SiO₂ on (1-100) 4H-SiC, added F atom (bonded to 1 Si at 1.59 Å; 1.1 Å into the amorphous SiO2 from the interface) at a Si dangling bond (backed by three C) with added F (charge 0; 0.3 Å into the amorphous SiO2 from the interface) in a stack by HSE06 ΔSCF (remark: atoms' shifts narrowly missed their lab check; one small model of the interface) => XPS binding energy of F 1s with respect to the valence band edge of 4H-SiC, calibrated to a single experimental line 684.05 eV
Ru(0001) slab with an ordered (2×2) overlayer of O adatoms in threefold hcp positions (¼ monolayer), F atom (in C4F5; bonded to C; F-C 1.39 Å; one of 3 alike) of reacted hexafluorobutadiene (split into F (on Ru) and C4F5 (on O and Ru)), surface concentration Γ = 0.99 nm⁻² by PBEsol ΔSCF on r²SCAN+rVV10 geometries (remark: its lab check passed, but had no case like this; other products may be lower) => F 1s core-level binding energy relative to E_F (calibrated against one experimental peak) 685.30 eV
amorphous SiO2 with 4.1 OH per nm², F atom (bonded to Si; accepting an H bond from O) of intact adsorbed SiF2, coverage 0.69 per nm² by PBEsol ΔSCF on r²SCAN+rVV10 geometries (remark: its lab check passed, but had no case like this; one small patch, and a learned potential made the glass; the surface is metastable, as it has a lower form; at best metastable, as a reacted form is lower) => F 1s binding energy (referenced to the vacuum level of the adsorbate-free surface, calibrated to one measured line) 691.38 eV
fluorinated (-111) surface of monoclinic HfO₂ with 18.3 F atoms per nm², surface F atom (bonded to 2 Hf; 1.1 Å below the adsorbate-free surface's top heavy atom; one of 2 alike) beside intact adsorbed aniline, surface concentration Γ = 0.76 nm⁻² by r²SCAN ΔSCF on r²SCAN+rVV10 geometries (remark: its lab check passed, but had no case like this; the surface is metastable, as it has a lower form; a bond of the surface opens) => F 1s binding energy (referenced to the vacuum level of the adsorbate-free surface, calibrated to one measured line) 692.94 eV